Calculations on a (010)-oriented PdPtSi<sub>2</sub> surface in Pmn2<sub>1</sub> (t<sub>film</sub> = 11.1 Å) with DFT (LDA) yield a calculated band gap of 0.00 eV.
With AM05, we obtain for ordered In<sub>0.4</sub>Ga<sub>0.2</sub>Al<sub>0.4</sub>N in Imm2 (remark: doubtful: it includes the strain energy of another functional's geometry) a formation energy of -0.58 eV per atom.
Calculations on a (100)-oriented ordered Ge<sub>0.8</sub>Si<sub>0.2</sub> surface in C2/m (slab thickness 17.1 Å, H-passivated) with DFT (LDA) yield an electron affinity of 3.85 eV.
Calculations on a (100)-oriented VMnO<sub>4</sub> surface in Cmmm (t<sub>film</sub> = 9.4 Å) with DFT-PBEsol yield a work function of 6.31 eV.
Calculations on ordered Mg<sub>0.5</sub>Zn<sub>0.5</sub>SiO<sub>3</sub> in Cm with MACE-MPA-0 (machine-learned potential) yield a bulk modulus of 152 GPa.
Calculations on neutral Te<sub>Se</sub> (site 2 of 2) in Cd<sub>3</sub>SeTe<sub>2</sub> in P3m1 (36-atom supercell, elemental reference states) with DFT (LDA) (remark: doubtful: it includes the strain energy of another functional's geometry) yield a formation energy of 0.18 eV.
With DFT-r2SCAN, we obtain for the (11-20) surface of Pb3C2Ge in P3m1 (6.0 Å film) a work function of 3.66 eV.
Calculations on L10 AuPd with EAM (force field) yield a bulk modulus of 177 GPa.
With DFT (LDA), we obtain for ordered W<sub>0.5</sub>Mo<sub>0.5</sub>O<sub>3</sub> in P4mm a calculated gap between filled and empty levels of 0.073 eV.
Calculations on a (001)-oriented B1 AlAs surface (t<sub>film</sub> = 7.9 Å) with DFT-PBEsol yield a work function of 4.85 eV.
Calculations on a neutral Cd interstitial in Cd2Zn2S3Se in P3m1 (32-atom cell) with DFT-PBEsol yield a calculated gap between filled and empty levels of 0.000 eV.
With RPBE, we obtain for a (100)-oriented MnP-type NiSi surface (t<sub>film</sub> = 5.1 Å) a surface energy of 2.03 J/m².
Calculations on ordered Mg<sub>0.5</sub>Cd<sub>0.5</sub>SnO<sub>3</sub> in R3 with PBE+D3(BJ) yield a calculated widest gap near the Fermi level of 1.813 eV and a calculated gap between filled and empty levels of 1.813 eV.
With DFT-PBEsol, we obtain for neutral V<sub>Al</sub> (next to 8 Al, 2 Nb and 2 Ta) in ordered Ta<sub>0.5</sub>Nb<sub>0.5</sub>Al<sub>3</sub> in C2/m (24-atom supercell, elemental reference states) a formation energy of 2.34 eV.
Calculations on the (11-20) surface of Mo2N in R-3m (5.8 Å film) with DFT-r2SCAN (remark: doubtful: it includes the strain energy of another functional's geometry) yield a surface energy of 2.79 J/m².
Calculations on the (110) surface of NbFeSb in F-43m (4.2 Å film) with DFT-r2SCAN yield an electron affinity of 4.09 eV.
Calculations on ordered Cd<sub>2</sub>Sn<sub>0.5</sub>Si<sub>0.5</sub>O<sub>4</sub> in C2/m with DFT-PBE (remark: doubtful: it includes the strain energy of another functional's geometry) yield an energy of mixing from Cd2SnO4 and Cd2SiO4 in the Imma structure of 19.29 meV/atom.
With DFT-PBE, we obtain for Ga<sub>3</sub>TiO<sub>6</sub> in R3 a largest spin moment on one atom of 0.695 μB.
Calculations on a (11-20)-oriented AlInScN<sub>3</sub> surface in P3m1 (t<sub>film</sub> = 9.4 Å) with DFT-PBEsol yield a surface energy of 2.15 J/m².
With DFT-PBEsol, we obtain for a (101)-oriented NiMo surface in P4/mmm (t<sub>film</sub> = 8.6 Å) a work function of 4.94 eV.
With DFT-r2SCAN, we obtain for the (110) surface of Li in Im-3m (12.1 Å film) a surface energy of 0.50 J/m².
Calculations on NbTaYLaO<sub>8</sub> in C2 with DFT-PBE yield a hole mass (harmonic mean over directions) of 2.000 m_e.
Calculations on a (11-20)-oriented Zn<sub>2</sub>CaAs<sub>2</sub> surface in P-3m1 (t<sub>film</sub> = 6.3 Å) with PBE+D3 yield an electron affinity of 3.67 eV.
With DFT-PBEsol, we obtain for C<sub>N</sub> (next to 1 Nb and 4 Ta) in NbTa<sub>5</sub>N<sub>6</sub> in P-62m (16.7% C doping) a density of states within about 0.4 eV of the Fermi level of 0.123 states/eV per atom.